Computed values

* gallium nitride (GaN), Si substitutional on N, electrically neutral, paramagnetic with 1 unpaired e⁻: r2SCAN distance from Si to Ga (the 4th nearest Ga) 2.27 Å, stretching force constant between Si and Ga (the 4th nearest Ga) 8.0 eV/Å²
* gaseous SnMe3(NH2), name: amidotrimethyltin: G0W0@ωB97X-D3(BJ)//ωB97X-D3(BJ) (remark: not checked against measurements) binding energy of occupied level 8 (counted from the highest, with levels of like energy grouped) 21.9 eV, binding energy of occupied level 9 (counted from the highest, with levels of like energy grouped) 22.4 eV, binding energy of occupied level 10 (counted from the highest, with levels of like energy grouped) 25.7 eV